First-principles data

According to rev-vdW-DF2 with spin-orbit coupling, a 4-layer stack of BN in Ab Bc Ab Bc stacking (bottom-up stacking notation, uppercase anions, clamped-ion calculation with symmetric dual-gate doping and 300 K carriers) (remark: not checked against measurements; rough if the carriers fill a light pocket) has a Fermi level (VBM set to zero) when doped with 3×10¹³ holes per square centimetre of -1 meV, a Fermi level (VBM set to zero) when doped with 1×10¹³ holes per square centimetre of 34 meV and a Fermi level (VBM set to zero) when doped with 0.3×10¹³ holes per square centimetre of 64 meV.
At the rev-vdW-DF2 with spin-orbit coupling level, a 3-layer stack of MoS2 in AbA CaC AbA stacking (sites lettered from the bottom, anions in capitals, doped by two symmetric gates, carriers at 300 K, atoms held fixed) (remark: not checked against measurements; rough if the carriers fill a light pocket) shows a Fermi level (VBM set to zero) when doped with 3×10¹³ holes per square centimetre of -83 meV, a Fermi level (VBM set to zero) when doped with 1×10¹³ holes per square centimetre of -17 meV, a Fermi level (VBM set to zero) when doped with 0.3×10¹³ holes per square centimetre of 25 meV, an electron chemical potential referenced to the conduction band minimum (CBM) at n2D = 0.3×10¹³ cm⁻² of -58 meV, an electron chemical potential referenced to the conduction band minimum (CBM) at n2D = 1×10¹³ cm⁻² of -24 meV and an electron chemical potential referenced to the conduction band minimum (CBM) at n2D = 3×10¹³ cm⁻² of 11 meV.